Q: What does r2SCAN+rVV10 give for a neutral Cd vacancy in Hg2Cd5Zn2Te3Se6 (space group P1)?
A: The change in net magnetic moment per vacancy is 0.00 μ_B.